PBEsol (partly with r2SCAN force constants) + T-matrix and Boltzmann transport predicts that a Mgᵢ center in β-Si₃N₄ (defects of charge +2 at 1 × 10²⁰ cm⁻³, no scattering by free electrons or holes) (remark: the same calculation in r2SCAN missed its lab check on dopants that give free carriers; the defect's scattering is probably a little low; this method makes the pure crystal's conductivity far too high; rough, as an atom is too loosely held to be harmonic) has a mean phonon-defect scattering rate at 2 THz (force-constant perturbation only) of 0.80 ns⁻¹, a mean phonon-defect scattering rate at 3 THz (force-constant perturbation only) of 6.7 ns⁻¹, a mean phonon-defect scattering rate at 4 THz (force-constant perturbation only) of 6.2 ns⁻¹, a mean phonon-defect scattering rate at 6 THz (force-constant perturbation only) of 20 ns⁻¹, a mean phonon-defect scattering rate at 8 THz (force-constant perturbation only) of 39 ns⁻¹ and a mean phonon-defect scattering rate at 12 THz (force-constant perturbation only) of 58 ns⁻¹.
r2SCAN + T-matrix and Boltzmann transport predicts that a Sr_Ga center in GaN (defects of charge -1 at 1 × 10²⁰ cm⁻³, no scattering by free electrons or holes) (remark: this method missed its lab check on dopants that give free carriers; the defect's scattering is probably a little low) has a mean phonon-defect scattering rate at 1 THz (force-constant perturbation only) of 0.30 ns⁻¹, a mean phonon-defect scattering rate at 1.5 THz (force-constant perturbation only) of 1.8 ns⁻¹, a mean phonon-defect scattering rate at 2 THz (force-constant perturbation only) of 8.8 ns⁻¹, a mean phonon-defect scattering rate at 3 THz (force-constant perturbation only) of 220 ns⁻¹, a mean phonon-defect scattering rate at 4 THz (force-constant perturbation only) of 76 ns⁻¹ and a mean phonon-defect scattering rate at 6 THz (force-constant perturbation only) of 39 ns⁻¹.
PBEsol (partly with r2SCAN force constants) + T-matrix and Boltzmann transport predicts that a Ni_Al center in corundum (Al₂O₃) (defects of charge +1 at 1 × 10²⁰ cm⁻³, no scattering by free electrons or holes) (remark: the same calculation in r2SCAN missed its lab check on dopants that give free carriers; the defect's scattering is probably a little low) has a mean phonon-defect scattering rate at 2 THz (force-constant perturbation only) of 0.12 ns⁻¹, a mean phonon-defect scattering rate at 3 THz (force-constant perturbation only) of 0.66 ns⁻¹, a mean phonon-defect scattering rate at 4 THz (force-constant perturbation only) of 2.1 ns⁻¹, a mean phonon-defect scattering rate at 6 THz (force-constant perturbation only) of 14 ns⁻¹, a mean phonon-defect scattering rate at 8 THz (force-constant perturbation only) of 34 ns⁻¹ and a mean phonon-defect scattering rate at 12 THz (force-constant perturbation only) of 65 ns⁻¹.
PBEsol (partly with r2SCAN force constants) + T-matrix and Boltzmann transport gives a Fe_Si center in 4H-SiC (4H polytype, hexagonal silicon site, q = -1, 5 unpaired spins, without phonon-carrier scattering, defect density 1e20 cm⁻³) (remark: the same calculation in r2SCAN missed its lab check on dopants that give free carriers; the defect's scattering is probably a little low; leaves out scattering by the defect's spin or reorientation) a mean phonon-defect scattering rate at 2 THz (force-constant perturbation only) of 0.078 ns⁻¹, a mean phonon-defect scattering rate at 3 THz (force-constant perturbation only) of 0.41 ns⁻¹, a mean phonon-defect scattering rate at 4 THz (force-constant perturbation only) of 1.4 ns⁻¹, a mean phonon-defect scattering rate at 6 THz (force-constant perturbation only) of 11 ns⁻¹, a mean phonon-defect scattering rate at 8 THz (force-constant perturbation only) of 70 ns⁻¹ and a mean phonon-defect scattering rate at 12 THz (force-constant perturbation only) of 65 ns⁻¹.
PBEsol (partly with r2SCAN force constants) + T-matrix and Boltzmann transport predicts that an O_P center in InP (charge 0, 1 unpaired e⁻, defect conc. 1E20/cm³) (remark: the same calculation in r2SCAN missed its lab check; leaves out scattering by the defect's spin or reorientation) has a mean phonon-defect scattering rate at 0.5 THz (force-constant perturbation only) of 0.016 ns⁻¹, a mean phonon-defect scattering rate at 1 THz (force-constant perturbation only) of 0.48 ns⁻¹, a mean phonon-defect scattering rate at 1.5 THz (force-constant perturbation only) of 6.1 ns⁻¹, a mean phonon-defect scattering rate at 2 THz (force-constant perturbation only) of 33 ns⁻¹ and a mean phonon-defect scattering rate at 3 THz (force-constant perturbation only) of 1.3 ns⁻¹.
r2SCAN + T-matrix and Boltzmann transport gives S on Si's site in diamond cubic Si in Fd-3m (charge +2, no free-carrier scattering, 1e20 defects/cm³) (remark: this method missed its lab check on dopants that give free carriers) a mean phonon-defect scattering rate at 1 THz (force-constant perturbation only) of 0.029 ns⁻¹, a mean phonon-defect scattering rate at 1.5 THz (force-constant perturbation only) of 0.16 ns⁻¹, a mean phonon-defect scattering rate at 2 THz (force-constant perturbation only) of 0.55 ns⁻¹, a mean phonon-defect scattering rate at 3 THz (force-constant perturbation only) of 4.0 ns⁻¹, a mean phonon-defect scattering rate at 4 THz (force-constant perturbation only) of 30 ns⁻¹ and a mean phonon-defect scattering rate at 6 THz (force-constant perturbation only) of 36 ns⁻¹.
HSE06 (partly with r2SCAN force constants) + T-matrix and Boltzmann transport predicts that an Er dopant on an In site in zincblende indium(III) arsenide in F-43m (neutral, defect concentration 1 × 10²⁰ cm⁻³) (remark: the same calculation in r2SCAN missed its lab check) has a mean phonon-defect scattering rate at 0.5 THz (force-constant perturbation only) of 0.18 ns⁻¹, a mean phonon-defect scattering rate at 1 THz (force-constant perturbation only) of 5.8 ns⁻¹, a mean phonon-defect scattering rate at 1.5 THz (force-constant perturbation only) of 53 ns⁻¹ and a mean phonon-defect scattering rate at 2 THz (force-constant perturbation only) of 22 ns⁻¹.
r2SCAN + T-matrix and Boltzmann transport predicts that an Au_Ge center in zinc-blende GeSi in No. 216 (modeled as ordered, q = -1 defects at 1E20/cm³, no phonon scattering by electrons or holes) (remark: this method missed its lab check on dopants that give free carriers; rough, as its electronic state depends on the k-points; the real, disordered material conducts heat much less well; sensitive to a small gap between the defect's levels) has a mean phonon-defect scattering rate at 0.5 THz (force-constant perturbation only) of 0.18 ns⁻¹, a mean phonon-defect scattering rate at 1 THz (force-constant perturbation only) of 4.3 ns⁻¹, a mean phonon-defect scattering rate at 1.5 THz (force-constant perturbation only) of 61 ns⁻¹, a mean phonon-defect scattering rate at 2 THz (force-constant perturbation only) of 210 ns⁻¹, a mean phonon-defect scattering rate at 3 THz (force-constant perturbation only) of 80 ns⁻¹ and a mean phonon-defect scattering rate at 4 THz (force-constant perturbation only) of 61 ns⁻¹.
PBEsol (partly with r2SCAN force constants) + T-matrix and Boltzmann transport predicts that Nb on Hf's site in monoclinic HfO2 in P21/c (charge +1, no free-carrier scattering, 1e20 defects/cm³) (remark: the same calculation in r2SCAN missed its lab check on dopants that give free carriers; the defect's scattering is probably a little low; the host's anharmonic force constants fit less well than usual) has a mean phonon-defect scattering rate at 1.5 THz (force-constant perturbation only) of 0.28 ns⁻¹, a mean phonon-defect scattering rate at 2 THz (force-constant perturbation only) of 1.1 ns⁻¹, a mean phonon-defect scattering rate at 3 THz (force-constant perturbation only) of 7.1 ns⁻¹, a mean phonon-defect scattering rate at 4 THz (force-constant perturbation only) of 13 ns⁻¹, a mean phonon-defect scattering rate at 6 THz (force-constant perturbation only) of 18 ns⁻¹ and a mean phonon-defect scattering rate at 8 THz (force-constant perturbation only) of 29 ns⁻¹.
r2SCAN + T-matrix and Boltzmann transport predicts that C on N's site in wurtzite AlN in P63mc (charge -1, no free-carrier scattering, 1e20 defects/cm³) (remark: this method missed its lab check on dopants that give free carriers; the defect's scattering is probably a little low; the change in the bonds probably reaches beyond the atoms calculated) has a mean phonon-defect scattering rate at 2 THz (force-constant perturbation only) of 0.042 ns⁻¹, a mean phonon-defect scattering rate at 3 THz (force-constant perturbation only) of 0.27 ns⁻¹, a mean phonon-defect scattering rate at 4 THz (force-constant perturbation only) of 1.0 ns⁻¹, a mean phonon-defect scattering rate at 6 THz (force-constant perturbation only) of 10 ns⁻¹, a mean phonon-defect scattering rate at 8 THz (force-constant perturbation only) of 28 ns⁻¹ and a mean phonon-defect scattering rate at 12 THz (force-constant perturbation only) of 11 ns⁻¹.
PBEsol (partly with r2SCAN force constants) + T-matrix and Boltzmann transport predicts that a F_O center in ZnO (defects of charge +1 at 1 × 10²⁰ cm⁻³, no scattering by free electrons or holes) (remark: the same calculation in r2SCAN missed its lab check on dopants that give free carriers; the defect's scattering is probably a little low) has a mean phonon-defect scattering rate at 1.5 THz (force-constant perturbation only) of 0.63 ns⁻¹, a mean phonon-defect scattering rate at 2 THz (force-constant perturbation only) of 3.8 ns⁻¹, a mean phonon-defect scattering rate at 3 THz (force-constant perturbation only) of 31 ns⁻¹ and a mean phonon-defect scattering rate at 4 THz (force-constant perturbation only) of 23 ns⁻¹.
HSE06 (partly with r2SCAN force constants) + T-matrix and Boltzmann transport predicts that a Co_Mg center in MgO (1×10^20 uncharged defects per cm³, each with 3 unpaired electrons) (remark: the same calculation in r2SCAN missed its lab check; leaves out scattering by the defect's spin or reorientation) has a mean phonon-defect scattering rate at 2 THz (force-constant perturbation only) of 0.038 ns⁻¹, a mean phonon-defect scattering rate at 3 THz (force-constant perturbation only) of 0.19 ns⁻¹, a mean phonon-defect scattering rate at 4 THz (force-constant perturbation only) of 0.63 ns⁻¹, a mean phonon-defect scattering rate at 6 THz (force-constant perturbation only) of 3.6 ns⁻¹, a mean phonon-defect scattering rate at 8 THz (force-constant perturbation only) of 20 ns⁻¹ and a mean phonon-defect scattering rate at 12 THz (force-constant perturbation only) of 32 ns⁻¹.
r2SCAN + T-matrix and Boltzmann transport gives a Nb_Ga center in β-Ga₂O₃ in No. 12 (octahedral Ga site, +2 charge state, free-carrier scattering neglected, defect concentration 1×10²⁰ cm⁻³) (remark: this method missed its lab check on dopants that give free carriers; the defect's scattering is probably a little low; the longest shear waves are probably too slow) a mean phonon-defect scattering rate at 1 THz (force-constant perturbation only) of 0.62 ns⁻¹.
PBEsol (partly with r2SCAN force constants) + T-matrix and Boltzmann transport gives a Ta_B center in BN in No. 216 (defects of charge +2 at 1 × 10²⁰ cm⁻³, no scattering by free electrons or holes) (remark: the same calculation in r2SCAN missed its lab check on dopants that give free carriers; the defect's scattering is probably a little low; from a small supercell, whose images affect the defect strongly) a mean phonon-defect scattering rate at 3 THz (force-constant perturbation only) of 1.3 ns⁻¹, a mean phonon-defect scattering rate at 4 THz (force-constant perturbation only) of 4.9 ns⁻¹, a mean phonon-defect scattering rate at 6 THz (force-constant perturbation only) of 43 ns⁻¹, a mean phonon-defect scattering rate at 8 THz (force-constant perturbation only) of 300 ns⁻¹, a mean phonon-defect scattering rate at 12 THz (force-constant perturbation only) of 210 ns⁻¹ and a mean phonon-defect scattering rate at 16 THz (force-constant perturbation only) of 140 ns⁻¹.
PBEsol (partly with r2SCAN force constants) + T-matrix and Boltzmann transport gives a H_C center in C in No. 227 (charge state 0, 1 unpaired spin, H displaced from the lattice site, defect density 1e20 cm⁻³) (remark: the same calculation in r2SCAN missed its lab check; leaves out scattering by the defect's spin or reorientation; from a small supercell, whose images affect the defect strongly) a mean phonon-defect scattering rate at 4 THz (force-constant perturbation only) of 1.8 ns⁻¹, a mean phonon-defect scattering rate at 6 THz (force-constant perturbation only) of 17 ns⁻¹, a mean phonon-defect scattering rate at 8 THz (force-constant perturbation only) of 250 ns⁻¹, a mean phonon-defect scattering rate at 12 THz (force-constant perturbation only) of 190 ns⁻¹, a mean phonon-defect scattering rate at 16 THz (force-constant perturbation only) of 170 ns⁻¹ and a mean phonon-defect scattering rate at 24 THz (force-constant perturbation only) of 100 ns⁻¹.
HSE06 (partly with r2SCAN force constants) + T-matrix and Boltzmann transport gives a Cd_Ga center in GaAs (defects of charge -1 at 1 × 10²⁰ cm⁻³, no scattering by free electrons or holes) (remark: the same calculation in r2SCAN missed its lab check on dopants that give free carriers; the defect's scattering is probably a little low) a mean phonon-defect scattering rate at 0.5 THz (force-constant perturbation only) of 0.012 ns⁻¹, a mean phonon-defect scattering rate at 1 THz (force-constant perturbation only) of 0.24 ns⁻¹, a mean phonon-defect scattering rate at 1.5 THz (force-constant perturbation only) of 3.5 ns⁻¹, a mean phonon-defect scattering rate at 2 THz (force-constant perturbation only) of 66 ns⁻¹, a mean phonon-defect scattering rate at 3 THz (force-constant perturbation only) of 32 ns⁻¹ and a mean phonon-defect scattering rate at 4 THz (force-constant perturbation only) of 0.99 ns⁻¹.
PBEsol (partly with r2SCAN force constants) + T-matrix and Boltzmann transport predicts that a Ti_Zn center in ZnInGaO₄ in No. 160 (modeled as ordered, q = +2 defects at 1E20/cm³, no phonon scattering by electrons or holes) (remark: the same calculation in r2SCAN missed its lab check on dopants that give free carriers; the defect's scattering is probably a little low; the real, disordered material conducts heat much less well) has a mean phonon-defect scattering rate at 0.5 THz (force-constant perturbation only) of 0.020 ns⁻¹, a mean phonon-defect scattering rate at 1 THz (force-constant perturbation only) of 0.33 ns⁻¹, a mean phonon-defect scattering rate at 1.5 THz (force-constant perturbation only) of 2.1 ns⁻¹, a mean phonon-defect scattering rate at 2 THz (force-constant perturbation only) of 20 ns⁻¹, a mean phonon-defect scattering rate at 3 THz (force-constant perturbation only) of 32 ns⁻¹ and a mean phonon-defect scattering rate at 4 THz (force-constant perturbation only) of 51 ns⁻¹.
PBEsol (partly with r2SCAN force constants) + T-matrix and Boltzmann transport gives a F_N center in InN (defects of charge +2 at 1 × 10²⁰ cm⁻³, no scattering by free electrons or holes) (remark: the same calculation in r2SCAN missed its lab check on dopants that give free carriers; the defect's scattering is probably a little low; the host's gap nearly or wholly closes in this functional) a mean phonon-defect scattering rate at 0.5 THz (force-constant perturbation only) of 0.016 ns⁻¹, a mean phonon-defect scattering rate at 1 THz (force-constant perturbation only) of 0.34 ns⁻¹, a mean phonon-defect scattering rate at 1.5 THz (force-constant perturbation only) of 2.9 ns⁻¹, a mean phonon-defect scattering rate at 2 THz (force-constant perturbation only) of 33 ns⁻¹, a mean phonon-defect scattering rate at 3 THz (force-constant perturbation only) of 54 ns⁻¹ and a mean phonon-defect scattering rate at 4 THz (force-constant perturbation only) of 40 ns⁻¹.
r2SCAN + T-matrix and Boltzmann transport gives a Sn_Ge center in Ge (neutral charge state, defect density 1×10²⁰ cm⁻³) (remark: this method missed its lab check) a mean phonon-defect scattering rate at 0.5 THz (force-constant perturbation only) of 0.0017 ns⁻¹, a mean phonon-defect scattering rate at 1 THz (force-constant perturbation only) of 0.030 ns⁻¹, a mean phonon-defect scattering rate at 1.5 THz (force-constant perturbation only) of 0.29 ns⁻¹, a mean phonon-defect scattering rate at 2 THz (force-constant perturbation only) of 6.0 ns⁻¹, a mean phonon-defect scattering rate at 3 THz (force-constant perturbation only) of 9.1 ns⁻¹ and a mean phonon-defect scattering rate at 4 THz (force-constant perturbation only) of 2.0 ns⁻¹.
PBEsol (partly with r2SCAN force constants) + T-matrix and Boltzmann transport predicts that an As_P center in zinc-blende AlP in No. 216 (neutral charge state, defect density 1×10²⁰ cm⁻³) (remark: the same calculation in r2SCAN missed its lab check) has a mean phonon-defect scattering rate at 1 THz (force-constant perturbation only) of 0.0016 ns⁻¹, a mean phonon-defect scattering rate at 1.5 THz (force-constant perturbation only) of 0.010 ns⁻¹, a mean phonon-defect scattering rate at 2 THz (force-constant perturbation only) of 0.051 ns⁻¹, a mean phonon-defect scattering rate at 3 THz (force-constant perturbation only) of 1.0 ns⁻¹, a mean phonon-defect scattering rate at 4 THz (force-constant perturbation only) of 6.5 ns⁻¹ and a mean phonon-defect scattering rate at 6 THz (force-constant perturbation only) of 5.7 ns⁻¹.
PBEsol (partly with r2SCAN force constants) + T-matrix and Boltzmann transport predicts that interstitial Cu in zinc-blende GaP in F-43m (charge +1, no free-carrier scattering, 1e20 defects/cm³) (remark: the same calculation in r2SCAN missed its lab check on dopants that give free carriers; the defect's scattering is probably a little low) has a mean phonon-defect scattering rate at 0.5 THz (force-constant perturbation only) of 0.0044 ns⁻¹, a mean phonon-defect scattering rate at 1 THz (force-constant perturbation only) of 0.095 ns⁻¹, a mean phonon-defect scattering rate at 1.5 THz (force-constant perturbation only) of 0.94 ns⁻¹, a mean phonon-defect scattering rate at 2 THz (force-constant perturbation only) of 14 ns⁻¹ and a mean phonon-defect scattering rate at 3 THz (force-constant perturbation only) of 28 ns⁻¹.
HSE06 (partly with r2SCAN force constants) + T-matrix and Boltzmann transport predicts that a Feᵢ center in cubic BAs in No. 216 (1×10^20 uncharged defects per cm³, each with 2 unpaired electrons) (remark: the same calculation in r2SCAN missed its lab check; leaves out scattering by the defect's spin or reorientation; from a small supercell, whose images affect the defect strongly) has a mean phonon-defect scattering rate at 1.5 THz (force-constant perturbation only) of 0.13 ns⁻¹, a mean phonon-defect scattering rate at 2 THz (force-constant perturbation only) of 0.45 ns⁻¹, a mean phonon-defect scattering rate at 3 THz (force-constant perturbation only) of 3.2 ns⁻¹, a mean phonon-defect scattering rate at 4 THz (force-constant perturbation only) of 22 ns⁻¹, a mean phonon-defect scattering rate at 6 THz (force-constant perturbation only) of 69 ns⁻¹ and a mean phonon-defect scattering rate at 8 THz (force-constant perturbation only) of 68 ns⁻¹.
r2SCAN + T-matrix and Boltzmann transport gives a C_Be center in alpha-BeO (defects of charge +2 at 1 × 10²⁰ cm⁻³, no scattering by free electrons or holes) (remark: this method missed its lab check on dopants that give free carriers; the defect's scattering is probably a little low) a mean phonon-defect scattering rate at 3 THz (force-constant perturbation only) of 0.19 ns⁻¹, a mean phonon-defect scattering rate at 4 THz (force-constant perturbation only) of 0.72 ns⁻¹, a mean phonon-defect scattering rate at 6 THz (force-constant perturbation only) of 5.7 ns⁻¹, a mean phonon-defect scattering rate at 8 THz (force-constant perturbation only) of 33 ns⁻¹, a mean phonon-defect scattering rate at 12 THz (force-constant perturbation only) of 170 ns⁻¹ and a mean phonon-defect scattering rate at 16 THz (force-constant perturbation only) of 220 ns⁻¹.